| Compound | Space group | Functional | Calculated maximum gap around the Fermi energy [eV] | Calculated occupied-unoccupied gap [eV] |
|---|---|---|---|---|
| Cu2ZnSiS2Se2 | Fmm2 | HSE06 | 2.018 | 2.018 |